Calculated properties

Task: estimate the PET-MAD (a learned potential) result for chemisorbed O on 1 ML Mg/Pt(111).
Answer: O adsorption energy at 1/4 ML coverage -5.09 eV, adsorption energy E_ads of the O added between 1/4 and 1/2 ML -4.67 eV, adsorption energy E_ads of the O added between 1/2 and 1 ML -2.02 eV and perpendicular O vibrational frequency at 1/4 ML 456 1/cm

Q: What does r²SCAN (VASP) give for O/Co(1 ML)/Cu(111) (ε = +3%)?
A: The O adsorption energy at 1/4 ML coverage is -3.40 eV, the adsorption energy E_ads of the O added between 1/4 and 1/2 ML is -2.21 eV, the adsorption energy E_ads of the O added between 1/2 and 1 ML is -2.15 eV and the change in surface work function upon adsorption of 1/4 ML is -0.01 eV.

Q: What does PET-MAD (a learned potential) give for O on Re–Ru–Re(0001) under -1.3% strain?
A: The O adsorption energy at 1/4 ML coverage is -4.32 eV, the adsorption energy E_ads of the O added between 1/4 and 1/2 ML is -4.37 eV, the adsorption energy E_ads of the O added between 1/2 and 1 ML is -3.78 eV and the perpendicular O vibrational frequency at 1/4 ML is 526 1/cm.

Q: What does BEEF-vdW (Quantum ESPRESSO) give for the +6%-strained Rh/Pd/Ir(111) surface (one Rh layer) with adsorbed oxygen?
A: The O adsorption energy at 1/4 ML coverage is -2.35 eV, the adsorption energy E_ads of the O added between 1/4 and 1/2 ML is -1.78 eV, the change in surface work function upon adsorption of 1/4 ML is 0.21 eV and the perpendicular O vibrational frequency at 1/4 ML is 375 1/cm.

Q: What does r²SCAN (VASP) give for the -1%-strained W/Os/Pd(111) surface (one W layer) with adsorbed oxygen?
A: The O adsorption energy at 1/4 ML coverage is -4.28 eV, the adsorption energy E_ads of the O added between 1/4 and 1/2 ML is -4.35 eV and the adsorption energy E_ads of the O added between 1/2 and 1 ML is -3.50 eV.

Q: What does PET-MAD (a learned potential) give for oxygen on Be(0001) at -3% strain?
A: The O adsorption energy at 1/4 ML coverage is -4.31 eV, the adsorption energy E_ads of the O added between 1/4 and 1/2 ML is -3.94 eV, the adsorption energy E_ads of the O added between 1/2 and 1 ML is -1.44 eV and the perpendicular O vibrational frequency at 1/4 ML is 526 1/cm.

Q: What does PET-MAD (a learned potential) give for oxygen on the (111) face of platinum subjected to +6% strain?
A: The O adsorption energy at 1/4 ML coverage is -2.57 eV, the adsorption energy E_ads of the O added between 1/4 and 1/2 ML is -2.00 eV, the adsorption energy E_ads of the O added between 1/2 and 1 ML is -1.11 eV and the perpendicular O vibrational frequency at 1/4 ML is 364 1/cm.

Task: estimate the PET-MAD (a learned potential) result for oxygen on a monolayer of Rh on Os(0001) at -3% strain.
Answer: O adsorption energy at 1/4 ML coverage -2.60 eV, adsorption energy E_ads of the O added between 1/4 and 1/2 ML -2.09 eV, adsorption energy E_ads of the O added between 1/2 and 1 ML -0.826 eV and perpendicular O vibrational frequency at 1/4 ML 496 1/cm